Calculated properties

Calculations on one triplet O2 molecule in Si-rich a-SiN:H with 13 at.% H (Si$_{52}$N$_{56}$H$_{16}$ model) (lowest-energy site in one cell, centered 2.16 Å from the nearest atom of the pristine glass, shortest contact O–H 2.08 Å) with r2SCAN on r2SCAN+rVV10 geometries (remark: not checked against measurements; the glass is a bond-switching model; the search can miss sites where the gas takes an electron or reacts) yield an incorporation energy relative to the isolated gas species (negative if bound) of 0.21 eV. Calculations on Ti interstitial in a-LaAlO$_{3}$ (charge state +2, E$_{F}$ at midgap, averaged over the lowest-energy site of each cell) with r2SCAN+rVV10 on r2SCAN geometries (remark: not checked against measurements; a learned potential made the glass) yield an insertion energy relative to bulk Ti of -2.07 eV and an E$_{sol}$ vs. isolated Ti atom of -6.94 eV. Calculations on an Ir-for-Si substitution in WSi$_{2}$ (space group I4/mmm) (rich limits from the elemental reference phases or the onset of spontaneous vacancy formation, neglecting secondary compound phases) with PBEsol on r2SCAN geometries (remark: not checked against measurements; may not be converged with the cell's size) yield a heat of solution of bulk iridium at the W-rich limit of 2.09 eV and a heat of solution of bulk iridium at the Si-rich limit of 2.76 eV. With DD-PBE0 on r2SCAN geometries, we obtain for interstitial W in a-SiCN:H with 21 at.% H (charge state +4, E$_{F}$ at midgap, averaged over the lowest-energy site of each cell) (remark: not checked against measurements; the glass is a bond-switching model; the guest binds to a flaw of the glass in some cells; the glass settled further in some cells) an E$_{sol}$ vs. isolated W atom of -0.86 eV.